When a complex of magnesium at the boron position and a nitrogen-on-boron antisite in h-boron nitride in P6_3/mmc, no. 194 is calculated with HSE06 hybrid DFT (remark: Mg_B–N_B(-2) has rearranged away from the named sites; some electrons of Mg_B–N_B(-2) may be the host's own; the host may rearrange around Mg_B–N_B(-2); shallow levels aren't counted), the lowest stable charge state is -2 e.
We ran r2SCAN meta-GGA on orthorhombic dicalcium silicide(101) (CaSi-terminated, with Ca beneath) and found that its out-of-plane displacement of outer calcium atoms (positive away from the slab centre) is 0.14 Å and its out-of-plane displacement of outer silicon atoms (positive away from the slab centre) is -0.25 Å.
We ran r2SCAN meta-GGA on B10 Co1 Y2(010) in Pbam, no. 55 (B-terminated, with B and Y beneath) and found that its E_vac − EF is 4.50 eV.
We ran r2SCAN with HSE06 band edges on interstitial aluminum in aluminium nitride in P4_2/mnm, no. 136 and found that its full width at half maximum of the emission band at 300 K for hole capture at charge +2 is 0.79 eV.
When interstitial Ca in Ca4Al6O13 in I-43m (in the growth that favours it most) is calculated with r2SCAN with HSE06 band edges (remark: further charges may be stable), the E_f(q = +2, EF = E_VBM) is -6.59 eV.
When Al3 Cu1 Y8(0001) in P6_3mc, no. 186 (Y-terminated, with Cu beneath) is calculated with r2SCAN meta-GGA, the E_vac − EF is 3.14 eV.
When the (131) surface of CaPdPt2O6 in Cmmm (ending in O over PdPt) is calculated with r2SCAN meta-GGA, the E_vac − EF is 4.83 eV.
We ran r2SCAN+rVV10 on the (001) surface of AgMg2InTe4 in I-42m (ending in half a plane of Mg over 2 Te, from the bulk band edges) and found that its ionization potential (IP) is 6.41 eV.
We ran r2SCAN with HSE06 band edges on antimony at the tellurium position in Al1 O6 Te1 Y1 in P-31c, no. 163 (at the allowed chemical potentials that minimize its formation energy) (remark: further charges may be stable) and found that its formation energy with the Fermi level at midgap is 0.48 eV.
When F2 O2 Sr2(11-1) in C2/m, no. 12 (F-terminated, with O beneath, from the bulk band edges) is calculated with HSE06 hybrid DFT, the E_vac − E_CBM is 0.54 eV.
When thortveitite-type manganese(II) pyroarsenate(010) (Mn-terminated, with 2 O beneath, from the bulk band edges) is calculated with r2SCAN+U, the ionization potential (IP) is 6.22 eV.
We ran r2SCAN meta-GGA on Ir1 O5 Sr2(100) in Pnma, no. 62 (terminated by SrO2 (out of SrIrO2), with O, Ir (out of SrIrO2) and O beneath, from the bulk band edges) and found that its ionization potential (IP) is 5.06 eV.
We ran HSE06 hybrid DFT on a hydrogen interstitial defect in Li3 S4 Ti1 Tl1 in P-43m, no. 215 and found that its E(0/+) - E_VBM is 2.36 eV, its E_CBM - E(0/+) is 1.25 eV, its E(-/0) - E_VBM is 2.58 eV and its E_CBM - E(-/0) is 1.02 eV.
When a vacant arsenic site in As2 Ba1 Ge2 in P4_2mc, no. 105 is calculated with r2SCAN+rVV10 with HSE06 band edges, the no. of unpaired electrons for defect charge +1 is 0.00, the no. of unpaired electrons for defect charge 0 is 1 and the no. of unpaired electrons for defect charge -1 is 0.00.
When the (011) surface of LiHSO4 in P21/c (ending in HO over O, from the bulk band edges) is calculated with r2SCAN+rVV10, the ionization potential (IP) is 8.21 eV.
We ran r2SCAN meta-GGA on B3 H3 O7 Zn1(011) in P2_1/c, no. 14 (terminated by H (out of ZnH), with a half layer of H, O, Zn (out of ZnH) and BO2H beneath, from the bulk band edges) and found that its ionization potential (IP) is 7.02 eV.